formula & case & theory & remark & conduction band minimum below the vacuum level [eV] \\
\hline
ordered WS$_{1.5}$Se$_{0.5}$ & nanosheet & DFT (PBEsol) & doubtful & 3.94 \\
ordered Cd$_{0.5}$Zn$_{0.5}$Cl$_{2}$ & nanosheet & hybrid DFT (HSE06) & - & 3.36 \\
ordered Hf$_{0.5}$Zr$_{0.5}$SSe & nanosheet, -2% in-plane biaxial strain & DFT (PBEsol) & - & 5.30 \\
cadmium chloride (CdCl$_{2}$) & nanosheet & DFT (PBEsol) & - & 3.94 \\